First-principles data

DFT-HSE06 gives Mg3ZrB6O14 (Cm) a calculated Eg of 5.5 eV.
DFT-HSE06 gives Be3B2C (Pnma) a calculated Eg of 1.2 eV.